Computed values

- MoTe2, freestanding sheet: DFT (PBE) density of states within about 0.2 eV of the Fermi level 0.236 states/eV per atom
- cubic MoCo2Al (#225): DFT (PBEsol) density of states within about 0.2 eV of the Fermi level 1.049 states/eV per atom, mean Fermi velocity 2.231 10⁵ m/s, spin polarisation near the Fermi level -12.94 %, largest spin moment on one atom 0.981 μB
- orthorhombic VHfSi2 (#47): SCAN density of states within about 0.2 eV of the Fermi level 0.605 states/eV per atom, mean Fermi velocity 4.616 10⁵ m/s
- orthorhombic W3Re (#71), +1.6% axial strain in the [010] direction: WC density of states within about 0.2 eV of the Fermi level 0.663 states/eV per atom, mean Fermi velocity 6.080 10⁵ m/s
- monoclinic Ag4PdAuSn2 (#6), lattice fixed to that of Ag4PdNiSn2: PW91 density of states within about 0.2 eV of the Fermi level 0.295 states/eV per atom
- Ba2TiRuO6 (P4/mmm): DFT (PBE) density of states within about 0.2 eV of the Fermi level 0.377 states/eV per atom, spin polarisation near the Fermi level 17.85 %, largest spin moment on one atom 0.456 μB
- TaNbMo3 (Cm): rev-vdW-DF2 density of states within about 0.2 eV of the Fermi level 0.541 states/eV per atom
- tetragonal IrO2 (#136): optB88-vdW density of states within about 0.2 eV of the Fermi level 0.506 states/eV per atom
- D022 TiAl3: LAK density of states within about 0.2 eV of the Fermi level 0.399 states/eV per atom, mean Fermi velocity 5.114 10⁵ m/s
- trigonal ordered Ge0.5Si2Sn0.5C2 (#156), biaxial ε_∥ = -2%, (10-10) plane: GFN1-xTB (tight binding) density of states within about 0.2 eV of the Fermi level 0.049 states/eV per atom, energy relative to the unstrained cell 11.68 meV/atom, mean in-plane stress, positive in tension -7.122 GPa
- tetragonal TaTiRu3Co3 (#99): SCAN density of states within about 0.2 eV of the Fermi level 1.098 states/eV per atom
- CdO (Fm-3m), at 4 GPa: DFT (PBEsol) density of states within about 0.2 eV of the Fermi level 0.042 states/eV per atom
- trigonal CuIr (#164): DFT (PBEsol) density of states within about 0.2 eV of the Fermi level 0.794 states/eV per atom
- orthorhombic NbMoAl4 (#22): revTPSS density of states within about 0.2 eV of the Fermi level 0.825 states/eV per atom
- Re3S4Se2, freestanding sheet: DFT (PBE) density of states within about 0.2 eV of the Fermi level 0.367 states/eV per atom
- NbSiC2 (P3m1), -2.4% biaxial strain in the (0001) plane: DFT (PBEsol) density of states within about 0.2 eV of the Fermi level 0.288 states/eV per atom
- cubic Au (#225): DFT (r2SCAN) density of states within about 0.2 eV of the Fermi level 0.269 states/eV per atom, mean Fermi velocity 14.19 10⁵ m/s
- hcp Li (P63/mmc), +2.4% biaxial strain in the (11-20) plane: DFT (PBEsol) density of states within about 0.2 eV of the Fermi level 0.495 states/eV per atom, mean Fermi velocity 7.919 10⁵ m/s, energy relative to the unstrained cell 1.855 meV/atom, mean in-plane stress, positive in tension 0.572 GPa
- Co2Ag2AlSb (P3m1), on the lattice of Co2Ag2AlAs: DFT-LDA density of states within about 0.2 eV of the Fermi level 0.742 states/eV per atom
- cubic Cu2IrGa (#225), under 15 GPa: DFT-LDA density of states within about 0.2 eV of the Fermi level 0.420 states/eV per atom, mean Fermi velocity 7.167 10⁵ m/s
- CaTiN2 (P-6m2): DFT-LDA (remark: doubtful) density of states within about 0.2 eV of the Fermi level 0.060 states/eV per atom
- orthorhombic VPtNi (#44), biaxial ε_∥ = -3.6%, (010) plane: rSCAN density of states within about 0.2 eV of the Fermi level 0.736 states/eV per atom, mean Fermi velocity 4.138 10⁵ m/s
- tetragonal Zr2N (#136), lattice fixed to that of Ti2N: rSCAN density of states within about 0.2 eV of the Fermi level 0.487 states/eV per atom
- rhombohedral In2PBi (#160): DFT (PBE) density of states within about 0.2 eV of the Fermi level 0.176 states/eV per atom, mean Fermi velocity 3.568 10⁵ m/s
- rhombohedral ordered Sn0.5Ge0.4Si0.1 (#160): DFT (PBE) density of states within about 0.2 eV of the Fermi level 0.161 states/eV per atom
- trigonal NbSi3C4 (#156): DFT (r2SCAN) density of states within about 0.2 eV of the Fermi level 0.386 states/eV per atom
- monoclinic W3Ru (#10), strained +1.2% in shear between [010] and [100]: DFT (PBE) density of states within about 0.2 eV of the Fermi level 0.876 states/eV per atom, mean Fermi velocity 4.398 10⁵ m/s, energy relative to the unstrained cell 0.760 meV/atom, shear stress 1.335 GPa
- NiTi2 (Fm-3m): DFT (r2SCAN) density of states within about 0.2 eV of the Fermi level 1.576 states/eV per atom
- trigonal VSnPtSe6 (#156): r2SCAN+rVV10 density of states within about 0.2 eV of the Fermi level 0.336 states/eV per atom, spin polarisation near the Fermi level 72.77 %, largest spin moment on one atom 1.673 μB
- hcp Ag (P63/mmc), -1.2% biaxial strain in the (10-10) plane: optB88-vdW density of states within about 0.2 eV of the Fermi level 0.281 states/eV per atom, mean Fermi velocity 13.54 10⁵ m/s, energy relative to the unstrained cell 2.224 meV/atom, mean in-plane stress, positive in tension -1.809 GPa
- orthorhombic TaOS (#65): DFT (PBEsol) density of states within about 0.2 eV of the Fermi level 0.484 states/eV per atom
- breithauptite (NiSb) (P63/mmc): DFT (r2SCAN) density of states within about 0.2 eV of the Fermi level 0.451 states/eV per atom, mean Fermi velocity 6.611 10⁵ m/s